Simulation summary

When BeYKF$_6$ (P2$_1$/m, #11) (at a temperature of 300 K) is calculated with DFT-r2SCAN, the phonon frequency below which 50% of the heat is carried for a grain size of 100 nm is 77 cm⁻¹.
When FeBO$_3$ (P6$_3$/mmc, #194) is calculated with r²SCAN with spin–orbit coupling, the Fe orbital magnetic moment (spin quantization axis along a) is 0.013 μB and the orbital magnetic moment of iron with spins along [120] is 0.014 μB.
When the 193Ir Mössbauer spectrum of TiIr2Pd (P4/mmm) is calculated with DFT-r2SCAN, the Ir Mössbauer ΔE$_Q$ is 1.35 mm/s, the electric field gradient V$_{zz}$ at Ir is 8.50 ×10²¹ V/m² and the quadrupole asymmetry parameter for iridium is 0.44.
When Nb$_2$SrO$_4$ (Pbcm, #57) is calculated with r²SCAN with spin–orbit coupling, the intrinsic Seebeck coefficient at 600 K is 142 μV K⁻¹.
When CaC$_2$ (I4/mmm, #139) is calculated with DFT-r2SCAN, the hole effective mass including the polaron correction is 11 m_0.
We ran DFT-r2SCAN on alpha-FeP$_4$ and found that its electron polaron effective mass is 0.72 m_0.
When YbTaF7 (P21/m) is calculated with r²SCAN shifted to the HSE06 gap, the direct absorption coefficient at 589 nm is 0.00 per μm and the ideal PCE at 0.5 μm absorber thickness (direct transitions only) is 13.3 %.
We ran r²SCAN with spin–orbit coupling on MnZrSe4 (C2/m) and found that its μ$_{orb}$ of Zr (spins ∥ b) is 0.005 μB, its Mn orbital moment for magnetization along [1 0 −0.28] is 0.036 μB and its Zr orbital moment for magnetization along [1 0 −0.28] is 0.003 μB.
When valence-band holes in BaLiGe$_2$ (Pnma, #62) is calculated with HSE06 with spin–orbit coupling, the maximum PF/τ at 600 K is 0.086 ×10¹⁰ W/(m K² s) and the maximum PF/τ at 900 K is 0.23 ×10¹⁰ W/(m K² s).
When Au$_2$ScCaSi$_2$ (P-6m2, #187) is calculated with DFT-r2SCAN, the electric field gradient V$_{zz}$ at Au is 31.0 ×10²¹ V/m².
When CsKF3 (P21/m) is calculated with r²SCAN shifted to the HSE06 gap, the V-number is 13.
When AlAuMn (P6$_3$/mmc, #194) is calculated with DFT-r2SCAN, the absolute value of eQV_zz/h at the gold nucleus is 261 MHz and the highest-frequency Au NQR line is 131 MHz.
We ran r²SCAN+rVV10 shifted to the HSE06 gap on ZrNa$_2$Sb$_2$Se$_6$ (C2/m, #12) and found that its direct absorption coefficient at 589 nm is 34 per μm.
When RhLi$_7$O$_6$ (R3, #146) is calculated with DFT-HSE06, the calculated E$_g$^dir is 1.21 eV.
When TiAg$_2$Li$_2$S$_4$ (I-42m, #121) is calculated with DFT-r2SCAN, the root-mean-square displacement of Li along one axis at 298 K is 0.165 angstrom, the root-mean-square displacement of Ag along one axis at 298 K is 0.171 angstrom, the root-mean-square displacement of Ti along one axis at 298 K is 0.096 angstrom and the root-mean-square displacement of S along one axis at 298 K is 0.127 angstrom.
We ran DFT-r2SCAN on IrCoZr$_2$ (Amm2, #38) and found that its magnon bandwidth W is 357 meV and its fastest spin-wave speed is 59 km/s.
When nitrogen replacing oxygen (N$_{\mathrm{O}}$) in MgP$_2$O$_6$ (C2/c, #15) (at (0.08, 0.11, 0.15), Wyckoff 8f, defect E$_{form}$ minimized over allowed chemical potentials) is calculated with r²SCAN with HSE06 band edges (remark: further charges may be stable), the formation energy with the Fermi level at midgap is 1.14 eV.
When CoFeLaSi$_2$ (I-4m2, #119) is calculated with r²SCAN with spin–orbit coupling, the orbital moment of Fe for c-axis magnetisation is 0.039 μB, the Fe orbital magnetic moment (spin quantization axis along a) is 0.059 μB and the Co orbital magnetic moment (spin quantization axis along a) is 0.046 μB.
We ran HSE06 with spin–orbit coupling on the Al$_x$Ga$_{1-x}$N (x = 0.4375)/In$_{0.125}$Al$_{0.375}$Ga$_{0.5}$N interface grown on GaN(0001) (remark: this method failed a lab check: barrier for holes) and found that its barrier height for holes going from Al$_{0.4375}$Ga$_{0.5625}$N to In$_{0.125}$Al$_{0.375}$Ga$_{0.5}$N is -0.113 eV.
When InMnLa$_3$S$_7$ (P6$_3$, #173) is calculated with r²SCAN with spin–orbit coupling, the magnetocrystalline anisotropy K is -0.058 MJ/m³ and the magnetic anisotropy energy (MAE) is -0.10 meV per magnetic atom.
When Ru$_5$Ta$_3$B$_2$ (P4/mbm, #127) is calculated with r²SCAN with spin–orbit coupling (remark: The undoped crystal's own electrons and holes change the coefficient by 10 μV/K or more up to 10²¹ per cm³ at 300 K, up to 10²¹ at 600 K and up to 10²¹ at 900 K, and the second set's often at heavier doping and lower temperature too. Those values, of which some even have their sign reversed, hang on the overlap, and on giving electrons and holes the same relaxation time. r2SCAN can close a real gap. HSE06 gives these bands no gap), the intrinsic Seebeck coefficient at 900 K is -8 μV K⁻¹.
We ran r²SCAN with spin–orbit coupling on C6H18Cl2MnN18O4 (P3) and found that its magnetocrystalline anisotropy K is 0.0061 MJ/m³ and its magnetic anisotropy energy (MAE) is 0.017 meV per magnetic atom.
We ran DFT-r2SCAN on LaC$_2$IO$_6$ (C2/c, #15) (at a temperature of 300 K) and found that its median group speed of heat-carrying modes in the direction of best heat conduction is 2.4 km/s and its median lifetime of heat-carrying phonons along the direction of highest thermal conductivity is 6.6 ps.
We ran r²SCAN with HSE06 band edges on tantalum replacing hafnium (Ta$_{\mathrm{Hf}}$) in HfAg$_2$F$_6$ (P-62m, #189) (in the growth regime where the defect forms most readily) (remark: further charges may be stable) and found that its formation energy with the Fermi level at midgap is 1.48 eV.